First-principles data

Task: estimate the r2SCAN+U result for In2UBr2Cl4 (C2/m, monoclinic).
Answer: energy above hull 79 meV/atom and density 4.07 g/cm³

Task: estimate the r2SCAN result for LaIrSbO$_{6}$ (P312).
Answer: gap slope with pressure -3.7 meV/GPa, calculated gap slope with log volume 0.52 eV, calculated least direct gap slope with log volume 0.70 eV, log moment slope with log volume 0.10 and hydrostatic bulk modulus 141 GPa